DFT results

With HSE06-D3//r2SCAN+rVV10, we obtain for MgCp2 adsorbed on Si(100)-(2×1), with one F on each dimer atom (coverage 0.85 per nm², intact) (remark: not checked against measurements) an E_slab+ads − E_slab − E_ads,free of -0.39 eV.
With rev-vdW-DF2, we obtain for Ir(Me-amd)(CO)2 adsorbed on Ir(111) precovered with 5.0 C2H5 per nm² (1.61 nm² cell, Me-amd: N,N'-dimethylacetamidinate) (remark: this method missed its lab check on clean surfaces) a chemisorption or physisorption energy (negative if bound) of -1.31 eV and a change in adsorption energy relative to the clean surface (positive = weaker binding) of 2.08 eV.
Calculations on Al(CH3)Cl2 adsorbed on Al-terminated Ni2Al3(10-11) with RPBE//rev-vdW-DF2 (remark: the same calculation in rev-vdW-DF2 missed its lab check) yield a chemisorption or physisorption energy (negative if bound) of -1.61 eV and a formation energy relative to Al(s), CH₄(g), HCl(g) and H₂(g) of -3.03 eV.
With HSE06-D3//r2SCAN+rVV10, we obtain for WF6 adsorbed on GaAs(100)-(2×2), ending in As-S pairs (coverage 0.78 per nm², intact) (remark: not checked against measurements; the gap nearly closes, so it's sensitive to the cell and method) an E_slab+ads − E_slab − E_ads,free of -0.52 eV.
With RPBE//rev-vdW-DF2, we obtain for SiCl₂F₂ adsorbed on the Co/Si termination of CoSi₂(110) (remark: the same calculation in rev-vdW-DF2 missed its lab check) a chemisorption or physisorption energy (negative if bound) of 0.19 eV and a reaction energy of formation from gaseous HF, SiH₄, HCl and H₂ of -3.50 eV.
With optB88-vdW//rev-vdW-DF2, we obtain for NH₃* on p-cymene-precovered Ru(101̄5) (0.6 cymene/nm²) (1.69 nm² cell, cymene: p-cymene) (remark: the same calculation in rev-vdW-DF2 missed its lab check on clean surfaces; the search may have missed a lower arrangement of the layer) a chemisorption or physisorption energy (negative if bound) of -1.21 eV.
Calculations on Al(CH₃CH(CH₂)CH₃)Cl₂/RuAl(110) (Al/Ru-terminated) with RPBE//rev-vdW-DF2 (remark: the same calculation in rev-vdW-DF2 missed its lab check) yield a chemisorption or physisorption energy (negative if bound) of -0.98 eV and a formation energy relative to Al(s), CH₄(g), HCl(g) and H₂(g) of 0.08 eV.
Calculations on N2H4 adsorbed on Mo(321) precovered with 6.3 I per nm² (1.11 nm² cell) with rev-vdW-DF2 (remark: this method missed its lab check on clean surfaces) yield a chemisorption or physisorption energy (negative if bound) of -1.39 eV and a change in adsorption energy relative to the clean surface (positive = weaker binding) of 0.48 eV.
With r2SCAN+rVV10//rev-vdW-DF2, we obtain for CO adsorbed on Si-terminated ZrSi2(021) (axes c < a < b) (remark: the same calculation in rev-vdW-DF2 missed its lab check) a chemisorption or physisorption energy (negative if bound) of -1.13 eV and an energy of formation from CH₄(g), H₂O(g) and H₂(g) of 1.94 eV.
With ωB97M-V//r2SCAN+rVV10, we obtain for iPrOH adsorbed on bare bixbyite In2O3(111) (coverage 0.56 per nm², intact) an E_slab+ads − E_slab − E_ads,free of -1.33 eV.
Calculations on adsorbed SiH₂Cl₂ on tetragonal WSi₂(112) (Si termination, 14.5 F/nm² preadsorbed) (1.24 nm² cell) with rev-vdW-DF2 (remark: this method missed its lab check on clean surfaces; the surface itself rearranges; the layer rearranges into a lower form than its reference; the layer has a lower arrangement that the search missed; may include a further rebuilding of the surface) yield a chemisorption or physisorption energy (negative if bound) of -0.34 eV and a change in adsorption energy relative to the clean surface (positive = weaker binding) of 0.04 eV.
Calculations on SiH2(NHtBu)2 adsorbed on Ge(100)-(2×1), with one OH and one H on each dimer, and every OH on the same side of the row (coverage 0.39 per nm², intact) with r2SCAN+rVV10 (remark: not checked against measurements; at best metastable, as a reacted form is lower in r2SCAN+rVV10) yield an E_slab+ads − E_slab − E_ads,free of -0.98 eV.
Calculations on Ti(N(CH3)2)4 adsorbed on Si-terminated C54-TiSi2(111) precovered with 3.9 N(CH3)2 per nm² (1.82 nm² cell) with optB88-vdW//rev-vdW-DF2 (remark: the same calculation in rev-vdW-DF2 missed its lab check on clean surfaces; the search may have missed a lower arrangement of the layer) yield a chemisorption or physisorption energy (negative if bound) of -0.86 eV.
Calculations on the SiBr₃I adsorbate on the Si termination of HfSi(210) (axis convention b < c < a) with r2SCAN+rVV10//rev-vdW-DF2 (remark: the same calculation in rev-vdW-DF2 missed its lab check; an adsorbate has partly split; a pose with a barely broken bond is lower; some starts fell apart, so it may be short-lived) yield a chemisorption or physisorption energy (negative if bound) of -2.33 eV and a reaction energy of formation from gaseous HBr, SiH₄, HI and H₂ of -5.36 eV.
Calculations on O₃ adsorbed on PF₃-precovered Rh(111) with 3.0 PF₃ per nm² (1.01 nm² cell) with r2SCAN+rVV10//rev-vdW-DF2 (remark: the same calculation in rev-vdW-DF2 missed its lab check on clean surfaces; an adsorbed state may be short-lived; only a state on top of the layer, and a chemisorbed one may have been missed; it may split as it lands; the slab's lower magnetic state isn't used) yield a chemisorption or physisorption energy (negative if bound) of -0.19 eV.
Calculations on Si₃H₈/PtSi(011) (b < a < c setting, Si-terminated) with 6.3 Cl/nm² preadsorbed (1.58 nm² cell) with RPBE//rev-vdW-DF2 (remark: the same calculation in rev-vdW-DF2 missed its lab check on clean surfaces) yield a chemisorption or physisorption energy (negative if bound) of 0.33 eV and a change in adsorption energy relative to the clean surface (positive = weaker binding) of 0.03 eV.